Simulation summary

[r2SCAN with semicore states] low-density amorphous InGaZnO₄ (5.24 g/cm³), O atom (bonded to 2 In and 1 Ga at 1.83 to 2.19 Å), quenched, defect-free, sample ID 1 (remark: such values missed their lab check; a learned potential made the glass): C_Q(¹⁷O) = 5.04 MHz